Computed values

formula & space group & theory & result \\
\hline
As$_2$K$_8$Te & Immm & r2SCAN+rVV10 & number of electrons in occupied 3p states per K atom 6.0; normalized first moment of the occupied K 3p projected density of states about the VBM -14.92 eV; number of electrons in occupied 4s states per As atom 1.8; normalized first moment of the occupied As 4s projected density of states about the VBM -8.41 eV; number of electrons in occupied 4p states per As atom 4.8; normalized first moment of the occupied As 4p projected density of states about the VBM -0.32 eV \\
Ag-Zn-Ga compound Ag$_2$ZnGa & Imm2 & r²SCAN & number of electrons in occupied 4d states per Ag atom 9.8; occupied Ag 4d band centre relative to E$_F$ -5.36 eV; number of electrons in occupied 3d states per Zn atom 10; occupied Zn 3d band centre relative to E$_F$ -7.79 eV; number of electrons in occupied 4s states per Ga atom 1.4; occupied Ga 4s band centre relative to E$_F$ -6.46 eV \\